Computed values

Compound; Space group; System; Theory; Remark; Result; expt.
Bi2Se2Te; -; neutral selenium antisite on the tellurium site (SeTe) in a sheet, supercell of 35 atoms; HSE06; -; ionization energy 6.39 eV; -
low quartz (silica); -; (0001) surface, slab thickness = 5.5 Å; PBE; -; electron affinity 4.71 eV; SiO2 (phase not stated): electron affinity = 0.9 eV
rhombohedral lead cadmium telluride (PbCdTe2); R-3m; (11-20) surface, slab thickness = 8.8 Å; WC; doubtful: it includes the strain energy of another functional's geometry; surface energy 0.28 J/m²; -
C15 HfNi2; Fd-3m; zirconium substituting for hafnium (ZrHf), 1 out of 8; optB86b-vdW; -; density of states within about 0.4 eV of the Fermi level 0.792 states/eV per atom; -
rhombohedral Cu-Zn compound CuZn; R-3m; (11-20) surface, slab thickness = 3.9 Å; PBE; -; density of states within about 0.2 eV of the Fermi level 0.449 states/eV per atom; -
orthorhombic ordered Hf0.5Ti0.5Si; Pmn21; -; PBEsol; -; volume 15.6 Å³ per atom; -
rhombohedral HfTiBN; R3m; carbon substituting for nitrogen (CN), with 25% carbon; PBE; -; density of states within about 0.4 eV of the Fermi level 0.274 states/eV per atom; -
orthorhombic InCr3O4Cl4; Fmm2; atomically thin sheet, layer number N = 1; rev-vdW-DF2; -; cleavage energy 0.21 J/m²; -